- monoclinic In3GaAl2Sb6 (Cm), -0.8% (100) biaxial strain: PBEsol energy relative to the unstrained structure 1.205 meV/atom, half-trace of the in-plane stress tensor (compression negative) -0.748 GPa
- trigonal ordered Hg0.5Zn0.5S (P3m1), uniaxial strain ε = +1.6% along [0001]: Stillinger-Weber (force field) energy relative to the unstrained structure 1.478 meV/atom, uniaxial stress σ (positive in tension) 1.265 GPa
- monoclinic Cd3STe2 (Cm), +2.4% biaxial (001) strain at constant perpendicular cell length: PBE energy relative to the unstrained structure 9.401 meV/atom, half-trace of the in-plane stress tensor (compression negative) 1.969 GPa
- trigonal ordered Mg0.5Zn0.5Se (P3m1), -0.8% (0001) biaxial strain: PET-OMAD-S+D3(BJ) (machine-learned potential) energy relative to the unstrained structure 0.917 meV/atom, half-trace of the in-plane stress tensor (compression negative) -0.800 GPa
- chalcopyrite InGaP2 (I-42d), +3% biaxial strain in the (001) plane: PBEsol energy relative to the unstrained structure 13.03 meV/atom, half-trace of the in-plane stress tensor (compression negative) 3.028 GPa
- Y3AlO6 (R3), +1.6% biaxial strain in the (0001) plane: PBEsol energy relative to the unstrained structure 6.470 meV/atom, half-trace of the in-plane stress tensor (compression negative) 5.317 GPa
- MoTe2, sheet, +3.6% biaxial strain in its plane: Stillinger-Weber (force field) energy relative to the unstrained structure 29.35 meV/atom, avg. in-plane σ2D (tension > 0) 3.285 N/m
- rhombohedral LiCd5O3F5 (R3m), +0.5% (0001) biaxial strain: PBEsol energy relative to the unstrained structure 0.217 meV/atom, half-trace of the in-plane stress tensor (compression negative) 0.532 GPa
- InGa2Al3N6 (P3m1), -1.6% biaxial strain in the (10-10) plane: r2SCAN energy relative to the unstrained structure 7.335 meV/atom, half-trace of the in-plane stress tensor (compression negative) -6.461 GPa
- rhombohedral Mg3GaAlO6 (R3m), uniaxial strain ε = +1% along [0001]: MACE-MPA-0 (machine-learned potential) energy relative to the unstrained structure 0.744 meV/atom, uniaxial stress σ (positive in tension) 2.119 GPa
- tetragonal ordered In0.75Ga0.25Te (I422), +2.25% biaxial (001) strain at constant perpendicular cell length: vdW-DF energy relative to the unstrained structure 4.655 meV/atom, half-trace of the in-plane stress tensor (compression negative) 0.798 GPa
- tetragonal ordered HfSn0.5Si0.5O4 (I-4m2), -1.5% (001) biaxial strain: PET-OMAD-S (machine-learned potential) energy relative to the unstrained structure 6.016 meV/atom, half-trace of the in-plane stress tensor (compression negative) -5.581 GPa